crystal, system, method, remark, C-H separation at the saddle point for the dissociating bond [Å], "ν‡ (magnitude of the imaginary frequency, fixed slab) [cm⁻¹]", net atomic Bader charges summed over the adsorbate in the transition state [e], zero-point energy contribution to the forward activation barrier [eV]
reaction RhCp(CO)2* → Rh(cyclo[CCHCHCHCH])(CO)2* + H* on Rh(211) precovered with 1.7 (Cp) per nm², 1.78 nm² surface supercell, rev-vdW-DF2, "the layer rearranges into a higher form than its reference, and a lower one may exist; the search may have missed a lower arrangement of the layer; the barrier may be too low, as DFT didn't follow the whole path; DFT didn't follow the whole path; the saddle is mainly another motion than the bond's breaking", 2.26, 135, -0.74, -0.12